r2SCAN+rVV10 predicts that one NH3 molecule in porous organosilicate glass (SiCOH) with two methyl groups to three Si (modelled as Si27C18O45H54) (at one cell's bottleneck, centred 2.65 Å from the nearest atom of the undisturbed glass, closest contact N to H 2.60 Å, at the transition state) (remark: the glass is a bond-switching model) has a 7th highest guest harmonic frequency in the frozen-host approximation of 200 cm-1, a 8th highest guest harmonic frequency in the frozen-host approximation of 120 cm-1, a 9th highest guest harmonic frequency in the frozen-host approximation of 100 cm-1 and a 10th highest guest harmonic frequency in the frozen-host approximation of 80 cm-1.